Computed values

According to r2SCAN, V_O with 2 N substituting for 2 adjacent O, near the amorphous HfO₂/amorphous InGaZn₄O₇ interface (within non-crystalline InGaZn₄O₇, 0.6 Å from interface no. 1) (remark: one site in one model; the glass itself may hold the carrier; involves a charge at which two N have bonded as N2 or its anion; the defect moves or rebonds away from this site; includes a wider rearrangement of the stack; an unsure charge correction; the same calculation in HSE06 missed its lab check) has a +6/+2 trap level above the valence band edge of amorphous InGaZn₄O₇ of 0.75 eV.